First-principles data

crystal  system  functional  shortest bond from adsorbate Hf to surface Ag [Å]  shortest bond from adsorbate N to surface Ag [Å]  largest change in Hf-N bond length on adsorption [Å]  largest change in C-N bond length on adsorption [Å]
TDMAHf on a bare silver (111) surface  molecular adsorption, coverage 0.87 nm⁻²  r²SCAN+rVV10  3.31  2.55  0.064  0.014